Computed values

| crystal | system | method | remark | result |
|---|---|---|---|---|
| α-cristobalite SiO2(101) with 4.9 single silanols per nm² | reaction O-SiH2(NHtBu)* → O-SiH2(NH2)* + Me2C=CH2 (alkene elimination; following O-H* + SiH2(NHtBu)2 → O-SiH2(NHtBu)* + tBuNH2; the grafted Si is bonded to one O of the surface), 1.63 nm² cell | transition-state theory on ωB97M-V//r2SCAN+rVV10 | not checked against measurements | log k (base 10, s⁻¹), 100 °C -14.6; log k (base 10, s⁻¹), 200 °C -8.7; log k (base 10, s⁻¹), 300 °C -4.9; log k (base 10, s⁻¹), 400 °C -2.1 |
| gas-phase reaction PH2(vinyl) → PH + C2H4 | - | PBE0-D3(BJ) | - | absolute value of the TS imaginary frequency 1029 cm-1; d_TS(P-H), breaking bond 1.833 angstrom; d_TS(P-C), breaking bond 1.861 angstrom; forming C-H bond length in the transition state 1.177 angstrom |
| amorphous silicon oxycarbide with 9% C and no H (modelled as Si42C10O64) | reaction Si-O + H2O → Si-OH + H-O of one molecule with one Si-O bond, at one 1.67 Å bond picked for a low transition state, with the attacked Si bonded to 4 O, and the leaving O to 2 Si at an angle of 133° to the bond | rev-vdW-DF2 on r2SCAN+rVV10 geometries | not checked against measurements; the glass is a bond-switching model; other bonds change too | energy of the molecular precursor state relative to the gas-phase molecule plus the empty glass -0.77 eV |
| a single Cu adatom at a B step (with a triangular microfacet), with Si in every second site of its edge, of Cu(111) | - | transition-state theory on RPBE with r2SCAN+rVV10's prefactor | the same calculation in r2SCAN+rVV10 missed its lab check on barriers; the added element's arrangement is assumed | k_hop,down per path (T = 25 °C) 3.7e+08 s⁻¹; k_hop,down per path (T = 100 °C) 2.1e+09 s⁻¹; k_hop,down per path (T = 250 °C) 1.6e+10 s⁻¹; k_hop,down per path (T = 400 °C) 4.7e+10 s⁻¹ |